monoclinic Ga2O3, Sn on the Ga site adjacent to N on the O site, charge +1, spin 1/2, on the Ga site with 6 O at a mean 2.00 Å and the O site with 3 Ga at a mean 1.87 Å, about Cs symmetry, nucleus: N with 2 Ga at 1.89 Å and 1 Sn at 2.05 Å, part of the defect and with the most spin | r²SCAN on HSE06 geometries (remark: in a test radical the isotropic part was over 25% off the all-electron value) | ¹⁴N isotropic hyperfine coupling constant: 61.4 MHz | ¹⁴N dipolar HFCC A_dip (A∥ = A_iso + 2A_dip): 40.8 MHz
gas-phase dissociation Zr(OMe)4(PH3) → Zr(OMe)4 + PH3 | B2GP-PLYP-D3(BJ)//ωB97X-D3(BJ) (remark: not checked against measurements) | dissociation energy at 0 K: 0.16 eV
amorphous Al2O3 with 7.2 F per nm², C atom (bonded to 3 H and Pt; one of 3 alike) of intact adsorbed Pt(MeCp)Me3, coverage 0.90 per nm² | r²SCAN on r²SCAN+rVV10 geometries (remark: one small patch, and a learned potential made the glass; the surface is metastable, as it has a lower form) | net Bader charge of the carbon atom in the ground state: -0.14 e | net Bader charge of the core-ionized carbon atom, core-hole charge included: -1.05 e | extra electrons in the adsorbate's Bader volumes with the core hole relative to the ground state (overestimate of charge transfer): 0.07 | peak-to-peak variation of the initial-state carbon 1s shift among like atoms: 0.29 eV
Janus monolayer NbOClI of NbOI2 type with Cl on top and I on the bottom, in a form with no polar shift, on its own relaxed lattice | LDA (remark: not checked against measurements; it has no polar well) | total energy minus that of the polar form: -0.01 meV per 8-atom cell
amorphous In-Ga-Zn-O (In:Ga:Zn = 3:2:1), O atom (bonded to 2 In and 1 Ga at 1.82 to 2.14 Å), defect-free, quenched sample 4 | r2SCAN (remark: such values missed their lab check; a learned potential made the glass) | electric quadrupole coupling constant C_Q of the O-17 nucleus: 5.32 MHz | EFG asymmetry parameter η: 0.53
interstitial hydrogen in amorphous indium gallium magnesium oxide (In:Ga:Mg = 1:1:1), 154-atom sample no. 5 | DD-PBE0 + transition-state theory with r²SCAN prefactors (remark: a learned potential made the glass; the activation energy is too high, to judge by measurements on In-Ga-Zn oxides) | common logarithm of the defect's effective diffusion coefficient in cm² s⁻¹, 100 °C, E_F = E_C, trapping at charge -1 included: -26.6 | common logarithm of the defect's effective diffusion coefficient in cm² s⁻¹, 200 °C, E_F = E_C, trapping at charge -1 included: -21.0 | common logarithm of the defect's effective diffusion coefficient in cm² s⁻¹, 300 °C, E_F = E_C, trapping at charge -1 included: -17.3 | common logarithm of the defect's effective diffusion coefficient in cm² s⁻¹, 400 °C, E_F = E_C, trapping at charge -1 included: -14.7
a-InGaZnO4 at a low density of 5.53 g/cm³, O atom (of a hydroxyl; neighbours Ga at 1.92 Å (which has 5 O), Zn at 2.09 Å (4 O), Zn at 2.13 Å (4 O); H at 0.979 Å; 0.98 Å from the defect) at interstitial H (charge +1; as a hydroxyl; nearest metals Zn at 2.4 Å, Zn at 2.4 Å, Zn at 2.4 Å, Ga at 2.4 Å and In at 2.7 Å), 1 eV broadening, energy scale calibrated to ZnO's measured peak | r²SCAN with a full core hole (remark: such values missed their lab check; a learned potential made the glass) | O K-edge absorption threshold (taken at a cross-section of 0.25 Mb): 534.07 eV | centre of gravity of the oxygen K-edge X-ray absorption spectrum over 528–548 eV: 539.32 eV | location of the 1st of 2 maxima in the O K-edge absorption cross-section: 537.1 eV | O K-edge photoabsorption peak location (no. 2 of 2): 539.2 eV
(101) face of alpha-cristobalite SiO2 carrying 4.9 hydroxyls per square nanometre as single silanols, Al atom (in CH4Al; bonded to H and C, and to 2 O of the surface) of the adsorbed product of the step O-AlMe(OiPr)* → O-AlHMe* + Me2C=O (earlier: AlMe2(OiPr) monomer binds at O-H and loses Me as CH4), coverage 0.61 per nm² | r²SCAN ΔSCF on r²SCAN+rVV10 geometries (remark: not checked against measurements; the product may have lower forms) | Al 2p3/2 CLS (ref. Al bonded to O and 2 C in gas-phase DMAI): -0.11 eV | initial-state part of the Al 2p3/2 shift (relative to Al bonded to O and 2 C in gaseous AlMe2(OiPr)): 0.53 eV | final-state part of the Al 2p3/2 core-level shift relative to Al bonded to O and 2 C in gas-phase AlMe2(OiPr): -0.64 eV
gas-phase dissociative ionization e⁻ + SiMe(NMe2)2 → SiMe(NMe2) + NMe2⁺ (rearranged) + 2 e⁻ | PBE0-D3(BJ)//ωB97X-D3(BJ) (remark: not checked against measurements) | E_th (thermochemical, 0 K): 8.16 eV
Si(CH3)(OH)2–NHSiH3 + H2O (aqueous Si–N cleavage assisted by NH3, SiCN cluster model), 3 further explicit waters, etchant at 1 mol/L, associative path | r²SCAN-D4/SMD//B3LYP-D4 (remark: this method missed its lab check) | ΔG_RC relative to isolated reactants (T = 25 °C): 15.7 kJ/mol | first transition-state free energy with respect to infinitely separated reactants (silicon–oxygen bond formation and hydrogen transfer, 25 °C): 56.9 kJ/mol | Gibbs energy change from the separated reactants to the first intermediate (adduct) at 25 °C: 58.8 kJ/mol | TS2 free energy referenced to the free reactants (H-transfer step, T = 25 °C): 65.5 kJ/mol | G_rel of intermediate 2 (adduct, 25 °C, reference: reactants at infinite separation): 36.9 kJ/mol | product-complex free energy at 25 °C, referenced to the free reactants: -24.6 kJ/mol
vapor-phase reaction CpRu(CO)2Et + SiH(CH3)3 ⟶ CpRu(CO)2H + Si(CH2CH3)(CH3)3 | r²SCAN-D4//ωB97X-D3(BJ) (remark: not checked against measurements) | heat of reaction ΔH at 298 K: -64.5 kJ/mol
wurtzite GaN in P6_3mc, Si on the Ga site adjacent to Sc on the Ga site, charge +1, C1 symmetry, local vibrational mode: the 7th highest of 7, in a phonon gap | r2SCAN (remark: its lab check passed, but had no case like this) | ν_harm: 392 cm⁻¹ | harmonic LVM frequency ω with ³⁰Si instead of ²⁸Si as the defect Si atom: 387 cm⁻¹